Calculated properties

- amorphous form of InGaZnO4, O atom (bonded to 2 In, 1 Ga and 1 Zn; 3.26 Å from the defect) (the lower in coupling of 2 such) at an O vacancy holding two H (charge +2; as one H on metal and a hydroxyl; the missing O was bonded to 1 Ga and 3 Zn; nearest metals Zn at 1.8 Å, Zn at 1.9 Å, Zn at 2.7 Å, Ga at 3.1 Å and In at 3.4 Å): LAK on r²SCAN geometries (remark: such values missed their lab check; a learned potential made the glass) ¹⁷O quadrupole coupling constant (C_Q) 2.18 MHz